Computed values

| compound | system | functional | remark | substitution energy [eV] |
|---|---|---|---|---|
| serrabrancaite (H2MnPO5) | substitutional N on the O site (next to 1 P), 1 in 20 | r2SCAN+rVV10 | not the ground state; doubtful: it includes the strain energy of another functional's geometry | 4.6 |